Crystal; Case; Theory; Remark; Infrared intensity (per cell, summed over both in-plane directions) [km/mol]
β-Si₃N₄(0001) covered with NH₂ (6.0 nm⁻²) and NH (6.0 nm⁻²); "band of the bend of NH bonded to two Si (the lower in wavenumber of 2 such; 2 modes per cell) at the reacting site before the step N-H* + MoCl5 → N-MoCl4* + HCl, lateral cell size 1.5 nm²"; PBEsol; "not checked against measurements; rough, from few k-points"; 240